Calculated properties

Compound & Symmetry & Case & Theory & Remark & Result & observed \\
\hline
Bi3V3N8 & Pm & -1.2% uniaxial strain along [100] & PBE & - & direction-averaged hole mass m_h (harmonic mean) 0.769 mₑ; strain energy per atom 0.475 meV atom⁻¹; axial stress under uniaxial loading (tensile positive) -0.557 GPa & - \\
trigonal Y2Al5BN8 & P3m1, No. 156 & at 3 GPa & PBE & - & direction-averaged hole mass m_h (harmonic mean) 0.886 mₑ & - \\
rhombohedral AgCuBr2 & R3m, No. 160 & - & GFN1-xTB (tight binding) & doubtful & direction-averaged hole mass m_h (harmonic mean) 2.590 mₑ & - \\
monoclinic ordered Mo0.25W0.75S1.5Se0.5 & Cm, No. 8 & +1.6% uniaxial strain along [001] & GFN1-xTB (tight binding) & - & direction-averaged hole mass m_h (harmonic mean) 1.199 mₑ & - \\
cubic perovskite RbZnF3 & Pm-3m, No. 221 & - & PBEsol & doubtful & direction-averaged hole mass m_h (harmonic mean) 1.153 mₑ & - \\
Mo4SeTe7 & P3m1 & +1% biaxial strain in the (0001) plane & PBE & - & direction-averaged hole mass m_h (harmonic mean) 1.313 mₑ & - \\
tetragonal ordered KTa0.5Nb0.5O3 & P4/mmm, No. 123 & +2.4% shear strain between [100] and [001] & PBEsol & doubtful & direction-averaged hole mass m_h (harmonic mean) 1.457 mₑ & - \\
orthorhombic HfSnGe2O8 & Cmm2, No. 35 & +1.2% biaxial strain in the (010) plane & PBEsol & - & direction-averaged hole mass m_h (harmonic mean) 1.651 mₑ; strain energy per atom 5.182 meV atom⁻¹; direction-averaged in-plane stress σ_ip (positive for tension) 6.656 GPa & - \\
trigonal ordered AlSe0.75S0.25 & P3m1, No. 156 & - & r2SCAN+D3(BJ) & - & direction-averaged hole mass m_h (harmonic mean) 0.548 mₑ & - \\
tetragonal Mg2SnTiO6 & P4/mmm, No. 123 & - & PBE & doubtful & direction-averaged hole mass m_h (harmonic mean) 1.456 mₑ & - \\
orthorhombic ordered Hg0.25Zn0.75S0.5Se0.5 & Amm2, No. 38 & +2% biaxial strain in the (010) plane & WC & - & direction-averaged hole mass m_h (harmonic mean) 0.194 mₑ; strain energy per atom 6.028 meV atom⁻¹; direction-averaged in-plane stress σ_ip (positive for tension) 2.072 GPa & - \\
rhombohedral NaInO2 & R-3m, No. 166 & - & PBE & doubtful & direction-averaged hole mass m_h (harmonic mean) 1.592 mₑ & - \\
K2CuSb & Cmcm & +2% biaxial strain in the (001) plane, other dimensions held & PBE & - & direction-averaged hole mass m_h (harmonic mean) 1.278 mₑ; strain energy per atom 3.039 meV atom⁻¹; direction-averaged in-plane stress σ_ip (positive for tension) 0.750 GPa & - \\
rhombohedral ordered Sc0.75Ga0.25N & R-3m, No. 166 & - & r2SCAN & - & direction-averaged hole mass m_h (harmonic mean) 0.688 mₑ; arithmetic mean of the Voigt and Reuss shear moduli 129.6 GPa; Hill Young's modulus E_H 324.4 GPa; stiffness matrix element C11 430.6 GPa; stiffness matrix element C12 129.9 GPa & - \\
perovskite SrTaNO2 & I4/mcm, No. 140 & +2.4% biaxial strain in the (001) plane, other dimensions held & PBEsol & - & direction-averaged hole mass m_h (harmonic mean) 0.360 mₑ; strain energy per atom 17.55 meV atom⁻¹; direction-averaged in-plane stress σ_ip (positive for tension) 8.979 GPa & - \\
rhombohedral ordered GeZr0.5Ti0.5O3 & R3m, No. 160 & - & PBEsol & - & direction-averaged hole mass m_h (harmonic mean) 1.394 mₑ; ΔE (vs. Pmm2 phase) -111.2 meV atom⁻¹ & - \\
orthorhombic GaAl2AsSb2 & Imm2, No. 44 & - & PW91 & - & direction-averaged hole mass m_h (harmonic mean) 0.121 mₑ & - \\
trigonal Se & P3221, No. 154 & - & PBE & - & direction-averaged hole mass m_h (harmonic mean) 0.467 mₑ & hole mass 1.4 m_e (trigonal, density-of-states) \\
SiGe & Imm2 & +1% biaxial strain in the (010) plane & GFN1-xTB (tight binding) & doubtful: the gap is so narrow that the bands may be inverted & direction-averaged hole mass m_h (harmonic mean) 0.183 mₑ & - \\
GaAl4P5 & Imm2 & +1% uniaxial strain along [010], other dimensions held & PBE & - & direction-averaged hole mass m_h (harmonic mean) 0.316 mₑ; strain energy per atom 0.995 meV atom⁻¹; axial stress under uniaxial loading (tensile positive) 1.508 GPa & - \\
rhombohedral BiScO3 & R3c, No. 161 & -1.5% biaxial strain in the (0001) plane, other dimensions held & mBJ & - & direction-averaged hole mass m_h (harmonic mean) 1.924 mₑ & - \\
rhombohedral ordered Sc0.8Ga0.2N & R-3m, No. 166 & - & LDA & doubtful: the gap is so narrow that the bands may be inverted & direction-averaged hole mass m_h (harmonic mean) 0.628 mₑ & - \\
trigonal ordered In0.75Ga0.25Se & P3m1, No. 156 & -0.5% uniaxial strain along [0001] & r2SCAN+D3(BJ) & - & direction-averaged hole mass m_h (harmonic mean) 0.202 mₑ & - \\
Mo4S3Se4Te & Cm & -1.6% uniaxial strain along [010] & r2SCAN+D3(BJ) & - & direction-averaged hole mass m_h (harmonic mean) 1.068 mₑ; strain energy per atom 3.168 meV atom⁻¹; axial stress under uniaxial loading (tensile positive) -3.093 GPa & - \\